r2SCAN predicts that Fe<sub>2</sub>Co<sub>4</sub>GaSi (iron cobalt gallium silicide) [R-3m] has a density ρ of 8.28 g/cm^3, an E<sub>compound</sub> − E<sub>competing</sub> phases of -8 meV per atom, an E<sub>coh</sub> per atom of 4.82 eV/atom and a Fermi-level density of states of 0.16 per eV per atom.

r2SCAN gives Na<sub>2</sub>AuSb (sodium gold antimonide) [Cmcm] a density ρ of 5.89 g/cm^3, an E<sub>compound</sub> − E<sub>competing</sub> phases of -51 meV per atom and an E<sub>coh</sub> per atom of 2.58 eV/atom.

r2SCAN gives LaAuGe (lanthanum gold germanide) [P-6m2] a magnetic moment per atom of 0.00 μ_B/atom.

HSE06 gives Ba3 P2 S8 [P-3m1] a computed band gap of 2.99 eV.

r2SCAN predicts that LaAgF<sub>4</sub> (lanthanum silver fluoride) [P4/mmm] has a computed direct band gap of 3.17 eV.

r2SCAN+U gives NaNi<sub>3</sub>O<sub>6</sub> (sodium nickel oxide) [C2/m] a density ρ of 4.27 g/cm^3 and an E<sub>compound</sub> − E<sub>competing</sub> phases of 12 meV per atom.

r2SCAN gives CaB<sub>2</sub>O<sub>4</sub>(I) a formation enthalpy of -2.91 eV/atom. In the lab, it shows a formation enthalpy of -2022.1 kJ/mol, or -2.994 eV/atom (298 K).

r2SCAN+U+rVV10 gives MnO (manganese oxide) [P4<sub>2</sub>/mnm] a maximum magnetic moment on an individual atom of 3.97 μ_B, a saturation magnetisation μ_0M_s of 0.00 T and an energy of the lowest non-ferromagnetic order relative to the ferromagnetic state of -132 meV per magnetic atom. In experiments on MnO (Fm-3m), the ordered moment is 4.8 μB (for Mn).

r2SCAN predicts that Li4 S4 Si1 [C2/c] has a mean atomic volume of 17.1 Å³/atom.

PBE gives Heusler Co<sub>2</sub>ZrAl a mean atomic volume of 14.0 Å³/atom.

r2SCAN gives Li7Pd [P-6m2] a density ρ of 1.91 g/cm^3, an E<sub>compound</sub> − E<sub>competing</sub> phases of 35 meV per atom, an E<sub>coh</sub> per atom of 2.00 eV/atom and a Fermi-level density of states of 0.38 per eV per atom.

r2SCAN predicts that YRhSi (yttrium rhodium silicide) [P4/nmm] has a maximum magnetic moment on an individual atom of 0.10 μ_B, a saturation magnetisation μ_0M_s of 0.06 T, an absolute spin polarisation at the Fermi level of 26 % and an energy of the lowest non-ferromagnetic order relative to the ferromagnetic state of 17 meV per magnetic atom.

PBE gives NaCuF<sub>4</sub> (sodium copper fluoride) [P2<sub>1</sub>/c] a mean atomic volume of 14.1 Å³/atom.

HSE06 predicts that Ba1 Cd1 O8 S2 [C2/m] has a computed direct band gap of 6.40 eV, a density ρ of 3.94 g/cm^3 and an E<sub>compound</sub> − E<sub>competing</sub> phases of 14 meV per atom.

r2SCAN+rVV10 predicts that Hg1 Se4 Si1 Tl2 [I-42m] has a formation enthalpy of -0.47 eV/atom.

r2SCAN+rVV10 gives F2 Np1 O2 [R-3m] a maximum magnetic moment on an individual atom of 0.75 μ_B, a saturation magnetisation μ_0M_s of 0.00 T and an energy of the lowest non-ferromagnetic order relative to the ferromagnetic state of -1 meV per magnetic atom.

r2SCAN+U gives FeNbV<sub>2</sub>O<sub>8</sub> (iron niobium vanadium oxide) [Imm2] a formation enthalpy of -2.44 eV/atom.

r2SCAN+rVV10 gives CsSmS<sub>2</sub> (cesium samarium sulfide) [P6<sub>3</sub>/mmc] a shear modulus of 27 GPa and a Young's modulus of 67 GPa.

r2SCAN+U predicts that BaMoO3 [C2/c] has a current spin polarization P (maximized over direction) of 0.0 %, a maximum altermagnetic splitting ΔE<sub>max</sub> of 0.00 eV, an average altermagnetic (AM) splitting of opposite-spin bands of 0.000 eV and an altermagnetic (AM) stabilisation energy ΔE = min(E<sub>non</sub>-AM) − min(E<sub>AM</sub>) of -23.0 meV per magnetic atom.

r2SCAN gives Ag2 Bi1 Cu2 O8 Pd2 [Fmmm] a maximum magnetic moment on an individual atom of 0.51 μ_B, a saturation magnetisation μ_0M_s of 0.12 T, an absolute spin polarisation at the Fermi level of 16 % and an energy of the lowest non-ferromagnetic order relative to the ferromagnetic state of 17.9 meV per magnetic atom.

RPBE gives Ti2WAl [Fm-3m] (compare: structure) a V<sub>RPBE</sub> of 16.41 Å³/atom and an E<sub>form</sub> (GGA-RPBE) of -0.234 eV/atom.

PBE predicts that Th2N2S [P-3m1] has a formation enthalpy of -1.99 eV/atom.

r2SCAN linear response gives F1 Li2 O2 V1 [C2/m] (transition: Néel) a Curie-Weiss temperature from linear response of -119 K, a spin-wave bandwidth (linear response) of 207 meV and a spin-wave velocity (linear response) of 34.2 km/s.

r2SCAN predicts that BrF5 [Pnma] has a formation enthalpy of -0.99 eV/atom.